A surface Ru atom (bonded to 9 Ru, and to C of the adsorbate; 0.1 Å above the adsorbate-free surface's top heavy atom) beside intact adsorbed CO2 on bare Ru(0001) slab (θ = 0.99 nm⁻²) was studied in PBEsol ΔSCF on r2SCAN+rVV10 geometries, where its Ru 3d5/2 binding energy (referenced to the Fermi level, calibrated to one measured line) equals 279.72 eV and its Ru 3d5/2 binding energy shift relative to the substrate peak equals -0.27 eV.